Within B3LYP-D4/C-PCM, the aqueous cleavage of the Si-O bond of SiF3-OSiH3 (a cluster model of SiO2) by F⁻ (no further explicit waters, etchant at 1 mol/L, associative path) (remark: this method missed its lab check; rough, as its top isn't a saddle; with so few waters the barrier may be far off) is found to have a Gibbs energy rise at 25 °C (between the two points that set ωB97M-V's barrier) of 160.0 kJ/mol.
the aqueous cleavage of the Ge-Si bond of GeH2F-SiH3 (a cluster model of SiGe) by F⁻ (3 further explicit waters, etchant at 1 mol/L, direct path with no adduct) was studied in B3LYP-D4/C-PCM (remark: this method missed its lab check; ωB97M-V's barriers for Ge and SiGe are far above those from measured etch rates), where its Gibbs energy rise at 25 °C (between the two points that set ωB97M-V's barrier) equals 167.6 kJ/mol.
the aqueous cleavage of the Si-H bond of Si-H on the dimer of a nine-atom cage cut from Si(100) and capped with H (a cluster model of silicon) by F⁻ with NH4⁺ (3 further explicit waters, etchant at 1 mol/L, its parts already together, associative path) was studied in B3LYP-D4/C-PCM (remark: this method missed its lab check), where its Gibbs energy rise at 25 °C (between the two points that set ωB97M-V's barrier) equals 140.4 kJ/mol.
the aqueous cleavage of the W-O bond of WO2(OH)-OWO2OH (a cluster model of WO3) by HCl (3 further explicit waters, etchant at 1 mol/L, its parts already together, a path on which the metal first binds the new group) was studied in B3LYP-D4/C-PCM (remark: this method missed its lab check; the metal has fewer neighbors than in many solids, so may react far more easily than its film; the metal may hold too few waters; ωB97M-V's barriers on metals are below measured ones; forms with a further bridge, which can be much lower, were left out), where its Gibbs energy rise at 25 °C (between the two points that set ωB97M-V's barrier) equals 46.4 kJ/mol.